Ba4Zr3PbO12 [Im-3m] by r²SCAN -> ε(0) 46
SnSi7 [R3] by sX-LDA -> theoretical VBM–CBM gap 0.0 eV
Zn2Hg2SeTe3 [P3m1, No. 156], (10-10) in-plane biaxial strain of -2.4%, no out-of-plane cell relaxation by GGA-PBEsol -> lowest zone-centre optic mode frequency (negative when imaginary) 14.51 1/cm
BaCaAs2 [P-6m2] by PET-OMat-S+D3(BJ) (machine-learned potential) -> Voigt–Reuss–Hill shear modulus 18.93 GPa, E_VRH 48.99 GPa, elastic constant C11 59.40 GPa, elastic constant C12 36.31 GPa, elastic constant C13 22.44 GPa, elastic constant C33 75.55 GPa